WC run on tetragonal Ta4Zn5 (I4/mmm) finished: DOS within ~0.4 eV of EF = 0.500 states/eV per atom
PBEsol run on Ir3Ru (Imm2) finished: DOS within ~0.4 eV of EF = 1.059 states/eV per atom, ħω_p (directional average) = 8.075 eV, direction-averaged ρλ = 4.557 10⁻¹⁶ Ω m², mixing energy relative to Ru and Ir in the P63/mmc structure = -51.62 meV atom⁻¹